First-principles data

Crystal	Symmetry	Theory	Energy relative to the I-42d order [meV/atom]
Mg2STe	P-4m2	DFT-HSE06	24.83